rSCAN gives ordered Ba0.5Sr0.5Zr0.5Ti0.5O3 (Pmm2, #25) (+3% (001) biaxial strain) an electron band mass of 1.69 m_e.
AM05 gives SnSi5Ge6 (C2) (+2% uniaxial strain along [010]) an electron band mass of 0.26 m_e.
SCAN predicts that YAlO3 (yttrium orthoaluminate) (R32, #155) has an electron band mass of 0.55 m_e.
PBE gives CdMg3O4 (P3m1) (+5.4% shear strain between [0001] and [11-20]) an electron band mass of 0.33 m_e.
PBE gives AgAl5S8 (F-43m, #216) (at p = 12 GPa) an electron band mass of 0.28 m_e.
r²SCAN predicts that PbBi2SnO6 (R32, #155) (at p = 6 GPa) has an electron band mass of 0.99 m_e.
revPBE predicts that ScGa2AlN4 (Pm) (+1% uniaxial strain along [010]) has an electron band mass of 0.27 m_e.
PBEsol gives Rb2AgSbCl6 (Fm-3m) (-1.2% biaxial strain in the (111) plane) an electron band mass of 0.35 m_e.